bare Mo(110), surface Mo atom (bonded to 10 Mo, and to Cl of the adsorbate; 0.1 Å above the adsorbate-free surface's top heavy atom) beside intact adsorbed HCl, coverage 0.89 per nm² by r²SCAN on r²SCAN+rVV10 geometries (remark: at best metastable, as a reacted form is lower) -> ground-state QTAIM charge of Mo 0.07 e, final-state partial charge on Mo from Bader analysis, including the charge of the core hole -0.35 e